First-principles data

With RPBE, we obtain for the (1 1 2) facet of Ru-Nb-Sn compound Ru2NbSn (I4/mmm) (slab: large) a C adsorption energy (RPBE) of 2.14 eV, an O adsorption energy (RPBE) of -0.63 eV and a carbon adsorption energy minus oxygen adsorption energy calculated with the RPBE functional of 2.77 eV.
Calculations on the (1 1 1) facet of rubidium copper tantalum selenide (Rb2CuTaSe4) (Fddd) with r2SCAN+rVV10 yield an IP of 4.8 eV.
Calculations on GeSi7C8 (R3m) with DD-r2SCANH with spin-orbit coupling yield a difference between the lowest direct and fundamental band gaps (E_dir − Eg) in DD-r2SCANH of 1.64 eV.
Calculations on the (20-21) facet of Zr3Ru3SiP2 (P-62m) with r2SCAN meta-GGA yield a γ_surf of 2.0 J/m².
With HSE06 hybrid DFT, we obtain for Cu7Se4 (C2/m) a calculated band gap of 0.0 eV.
With r2SCAN meta-GGA, we obtain for Al3SbBr6 (P21) a shear modulus μ of 5 GPa and a modulus of elasticity of 11 GPa.
With r2SCAN meta-GGA, we obtain for the (1 1 1) facet of tungsten boride (W4B3) (C2/m) a work function Φ of 5.0 eV.
With r2SCAN meta-GGA, we obtain for the (0 2 3) facet of chromium oxide (Cr3O5) (Cmcm) a γ_surf of 1.2 J/m².
With r2SCAN+rVV10, we obtain for the (1 0 1) facet of LiCaYMg3N4 (Pc) a γ_surf of 1.5 J/m².
With r2SCAN meta-GGA, we obtain for the (3 0 -1) facet of Sc2Nb2N5H (C2) a work function Φ of 2.6 eV.
Calculations on Li3AgZn2Ge2O8 (P222) with r2SCAN meta-GGA yield a ΔEf of -1.8 eV per atom.
Calculations on TlCaAl3Si5O16 (P-1) with r2SCAN+rVV10 yield a shear modulus μ of 31 GPa and a modulus of elasticity of 79 GPa.
With DFT-LDA, we obtain for Ga3Sn4Sb3O20 (Cmm2) a bulk modulus B of 213 GPa.
With r2SCAN meta-GGA, we obtain for the Ta-Nb compound Ta5Nb7 (Cmmm) an atomic volume of 18 Å³/atom.
Calculations on ammonium beryllium borate fluoride (NH4Be2(BO3)F2) (R3) with r2SCAN+rVV10 yield a crystal density of 2.06 g/cm^3, an E_compound − E_competing phases of -14 meV per atom and a crystal binding energy relative to isolated atoms of 5.03 eV per atom.
With r2SCAN meta-GGA, we obtain for Sr3Sc2Te2O12 (R-3) a crystal density of 5.25 g/cm^3, an E_compound − E_competing phases of -16 meV per atom and a crystal binding energy relative to isolated atoms of 5.38 eV per atom.
Calculations on dibismuth trimolybdenum dodecaoxide (Bi2Mo3O12) (Pbcn) with HSE06 hybrid DFT yield a calculated band gap of 4.4 eV. As measured, Bi2Mo3O12 (P21/c) has a band gap of 2.88 eV.
With r2SCAN meta-GGA, we obtain for zinc platinum oxide (ZnPtO2) (Pmmm) a total magnetic moment per atom of 0.0 μ_B/atom.
With r2SCAN meta-GGA, we obtain for half-Heusler TiIrSb (F-43m) a shear modulus μ of 71 GPa and a modulus of elasticity of 188 GPa.
Calculations on Tb2MgNi9Zn3B3 (P6/mmm) with r2SCAN meta-GGA yield a crystal density of 8.17 g/cm^3, an E_compound − E_competing phases of -46 meV per atom and a DOS at the Fermi level of 0.35 per eV per atom.
With B3LYP, we obtain for TlCu16B15S32 (P-4) a crystal density of 4.09 g/cm^3 and an E_compound − E_competing phases of 94 meV per atom.
With r2SCAN meta-GGA, we obtain for the Re-Al compound ReAl2 (Immm) (NSP calculation) a ΔEf of -0.3 eV per atom.
With r2SCAN meta-GGA, we obtain for triclinic zinc molybdenum oxide a shear modulus μ of 28 GPa and a modulus of elasticity of 73 GPa.
Calculations on the (1 1 -1) facet of Bi2Sc3SbO12 (P-1) with r2SCAN+rVV10 (remark: about 0.7 eV less on a face of like energy) yield an electron affinity χ from a semilocal functional of 6.33 eV and an E_vac − E_VBM (semilocal DFT) of 7.84 eV.
Calculations on HfGe (Cmcm) with r2SCAN meta-GGA yield a ΔEf of -0.7 eV per atom.
Calculations on calcium ruthenium oxide (CaRuO4) (Pbcn) with HSE06 hybrid DFT yield a calculated band gap of 2.1 eV.
With r2SCAN meta-GGA, we obtain for the Sc-Ni-Pt compound ScNiPt6 (Fm-3m) (remark: the magnetic order is undecided) a highest magnetic moment on any atom of 1.14 μ_B, a saturation magnetization of 0.19 T, a Fermi-level spin polarization magnitude of 9 % and an energy gain of the FM state over the most stable alternative spin configuration of 0.0 meV per magnetic atom.
Calculations on yttrium thorium selenide (Y6ThSe8) (Fm-3m) with r2SCAN meta-GGA yield an atomic volume of 25 Å³/atom.
With r2SCAN+rVV10, we obtain for Ca3SiO (Pm-3m) a crystal density of 2.66 g/cm^3, an E_compound − E_competing phases of -29 meV per atom and a crystal binding energy relative to isolated atoms of 4.54 eV per atom.
With r2SCAN, against HSE06's band edges, we obtain for the Fe_{Co} defect in cobalt sulfoantimonide (CoSbS) (P213) a defect donor level below the conduction band edge of 0.81 eV, a trap depth of the deepest defect level, relative to the nearest band edge of 0.60 eV, an acceptor level above the VBM of 0.94 eV, a classical barrier for nonradiative carrier capture of 0.88 eV and an E_peak of the acceptor emission of 0.68 eV.
With r2SCAN meta-GGA, we obtain for KSrPtRuO6 (P21/m) an atomic volume of 15 Å³/atom.
With SCAN, we obtain for scandium oxide (Sc3O) (P-3m1) a ΔEf of -1.6 eV per atom.